Simulation summary

Q: What does PET-OMat-S (machine-learned potential) give for WS₃ (Imma) (+1% (010) biaxial strain)?
A: The V/N is 20 A^3/atom.

Q: What does PBE+D3(BJ) give for HfSiO₄ (F4̄3m) (under uniaxial strain of -3.6% in the [111] direction)?
A: The energy difference ΔE with respect to the unstrained lattice is 7.016 meV per atom and the tension-positive uniaxial stress is -2.570 GPa.

Q: What does r2SCAN+rVV10 give for a sheet of HfZrSn2S8?
A: The calculated lowest direct bandgap is 1.862 eV.

Q: What does PBE+D3(BJ) give for InCl3 (R-3c) (remark: doubtful)?
A: The hole conductivity effective mass (directional harmonic mean) is 1.098 m_e.

Q: What does PBE+U give for TiFe₂Ca₃O₈ (P2₁)?
A: The V/N is 12 A^3/atom.

Q: What does RPBE give for cotunnite-type SrH₂?
A: The hole conductivity effective mass (directional harmonic mean) is 3.810 m_e.

Q: What does MACE-MPA-0 (machine-learned potential) give for SnAg₄SrO₄ (C2) (remark: without LO-TO splitting)?
A: The ω_max(Γ) is 439 cm⁻¹.

Q: What does DFT-LDA give for ZnCs₂S₂ (Ibam) (+1.5% (001) biaxial strain)?
A: The energy difference ΔE with respect to the unstrained lattice is 1.900 meV per atom and the average in-plane stress (tensile positive) is 0.773 GPa.

Task: estimate the GFN1-xTB (tight binding) result for AlB5N6 (Amm2) (at 4 GPa).
Answer: V/N 9 A^3/atom

Task: estimate the GGA-PBE result for Ge₅Si₃ (Cm) (under uniaxial strain of -3% in the [010] direction).
Answer: V/N 22 A^3/atom

Q: What does AM05 give for fcc Ni (+2.4% (111) biaxial strain) (remark: doubtful)?
A: The average in-plane stress (tensile positive) is 10.46 GPa.

Q: What does GGA-PBEsol give for GeZr₄O₁₀ (I4/mmm) (constrained to the HfZr₄O₁₀ lattice)?
A: The mean nearest-neighbour (NN) spacing is 2.184 Å and the mean Ge-site bond distance (CN = 8) is 2.156 Å.

Task: estimate the GGA-PBEsol result for a nanosheet of MoWS₂Te₂.
Answer: conduction band minimum below the vacuum level 3.7 eV

Q: What does PET-OMat-S (machine-learned potential) give for Hg5S3SeTe (R3m)?
A: The V/N is 30 A^3/atom.

Q: What does GGA-PBE give for Sc2O3 (Ia-3) (on the lattice of In2O3)?
A: The mean nearest-neighbour (NN) spacing is 2.199 Å and the mean Sc-site bond distance (CN = 6) is 2.212 Å.

Q: What does GGA-PBE give for a nanosheet of BiSb₃Se₃Te₃ (remark: doubtful)?
A: The VBM depth below vacuum is 4.9 eV.